First-principles data

* GaInO₄Zn (R3m), Pt incorporated on the Ga sublattice, modeled as ordered, uncharged defect, 1 unpaired e⁻: r2SCAN meta-GGA platinum–oxygen distance for the 2 closest oxygen neighbors 2.02 Å, stretching force constant between platinum and each of its 2 nearest oxygen atoms 12.2 eV/Å², distance from Pt to each of its 3rd to 4th closest O neighbors 2.04 Å, Pt–O bond-stretching force constant k (3rd–4th closest O atoms) 9.6 eV/Å², Pt–O distance (5th nearest O atom) 2.18 Å, spring constant along the line from platinum to the 5th closest oxygen atom 5.7 eV/Å²